Calculated properties

According to PBE, CoAg2Al3 (space group P3m1) has a net magnetic moment of 0.09 μB per atom.

According to r2SCAN, KCoF3 (space group P4/mmm) (at 3 GPa) has a net magnetic moment of 0.00 μB per atom.

Measurements on LaFeO3 (orthorhombic perovskite, Pnma) at ambient pressure find a saturation moment per atom of 0.0088 μB (single crystal, in a saturating field, weak ferromagnetic moment of canted antiferromagnet, bulk). At the PBEsol level, rhombohedral LaFeO3 (space group R-3c) (at 4 GPa) shows a net magnetic moment of 0.00 μB per atom.

At the PBE level, orthorhombic ZrReFe (space group Amm2) shows a net magnetic moment of 0.58 μB per atom.

According to PBE+U, monoclinic TlMn4SbO9 (space group C2/m) has a net magnetic moment of 0.93 μB per atom.

According to PBE, tetragonal HfZrCo6B (space group P4mm) has a net magnetic moment of 0.30 μB per atom.

According to r2SCAN, LiV2O4 spinel has a net magnetic moment of 0.43 μB per atom.

According to LDA, tetragonal ThCo2Ge2 (space group P4/nmm) (ferromagnetic configuration) (remark: doubtful) has a net magnetic moment of 0.01 μB per atom.